half-Heusler TiCoSb was studied in PET-OMAD-S (machine-learned potential), where its volume equals 16.4 Å³ per atom.
trigonal YAlN2 (P3m1) was studied in GGA-PBEsol, where its hole mass (harmonic mean over directions) equals 1.895 m_e, its shear modulus (Hill average) equals 42.51 GPa, its Young's modulus (Hill average) equals 115.7 GPa, its elastic constant C11 equals 200.0 GPa and its elastic constant C12 equals 92.72 GPa.